Computed values

formula  space group  case  method  remark  result
SbTeS3  P21/m, #11  (1 0 0)-oriented surface  r2SCAN+rVV10  perhaps lowered by a distortion  surface energy γ 0.1 J/m2
Sr4ZrN4  P-1, #2  -  r2SCAN  -  BTE-calculated LTC along the a axis at room temperature using r2SCAN 2.93 W m⁻¹ K⁻¹; component of the lattice thermal conductivity tensor along b at room temperature (DFT-r2SCAN, BTE) 3.00 W m⁻¹ K⁻¹; r2SCAN BTE lattice thermal conductivity along c at room temperature 2.92 W m⁻¹ K⁻¹; thermal-conductivity-weighted median phonon mean free path at room temperature from r2SCAN BTE calculations 34.4 nm; average lattice thermal conductivity κL at room temperature without isotope scattering (Boltzmann transport equation, r2SCAN) 2.99 W m⁻¹ K⁻¹; four-phonon contribution to the total scattering rate of heat-carrying phonons at room temperature (BTE, r2SCAN) 8.1 %
In6WO12  R-3  -  r2SCANh, of the electrons alone, at long wavelengths  -  birefringence magnitude 0.056; real part of the refractive index 2.126
Mg3ZnS4  P-43m, #215  -  Boltzmann equation in r2SCAN+rVV10  -  r2SCAN BTE coherent share of κ_lat at room temperature 1.43 %; ratio of largest to smallest principal lattice thermal conductivity at room temperature from the phonon Boltzmann equation at the r²SCAN level 1.00; κ_lat along the lowest-conductivity axis (T = 300 K, BTE, r²SCAN) 17.44 W m⁻¹ K⁻¹; mean phonon Γ/ω at room temperature (r2SCAN BTE) 0.81 %; average κL at room temperature (BTE, r2SCAN) 17.44 W m⁻¹ K⁻¹
Sr5Nb4O15  P-3c1, #165  -  r2SCAN+rVV10  -  ΔEf -3.3 eV/atom
D023 zirconium trialuminide  I4/mmm, #139  -  anisotropic Eliashberg theory in r2SCAN  -  superconducting transition temperature from anisotropic Eliashberg theory in r2SCAN, including any correction for spin-orbit coupling 0.0 K
NdBiO2Br2  P4mm  -  r2SCAN  -  ΔEf -2.2 eV/atom
FeCo4Ni4  I4/mmm  (100) surface  r2SCAN  -  surface energy γ 2.5 J/m2
SrZn5  P6/mmm  -  phonons alone in r2SCAN, at 300 K  -  electronic mean free path ℓ at room temperature from r²SCAN, with any spin–orbit coupling correction included 8.8 nm; phonon-limited electrical resistivity at room temperature (r2SCAN, including any spin-orbit correction) 15.17 micro-ohm cm
Zr2Mo2C3  R-3m  -  r2SCAN  -  bandwidth of hyperbolic dispersion 0.00 eV; chroma C* 3; lightness L* 73; colour coordinate a* 1; b* (yellowness/blueness) -3; minimum principal-axis plasma energy ħω_p,min 4.69 eV
TaZnAl  Amm2, #38  -  r2SCAN  -  cell volume per atom 15 Å³/atom
KNb4O5F  P4/mmm, #123  start: PBEsol  G₀W₀@PBEsol  -  G0W0 quasiparticle weight at the Fermi level (PBEsol starting point) 0.64; G0W0/PBEsol relative band narrowing at EF -8 %; occupied band width W_occ (G0W0 starting from PBEsol) 8.83 eV